Simulation summary

With r2SCAN+rVV10, we obtain for Ni3Al4 (C2/m) an electronic density of states near the Fermi level (within about 0.2 eV) of 0.486 states/eV per atom.

With revPBE, we obtain for HfWN2 (P-6m2) (-0.8% uniaxial strain along [0001]) an electronic density of states near the Fermi level (within about 0.2 eV) of 0.318 states/eV per atom.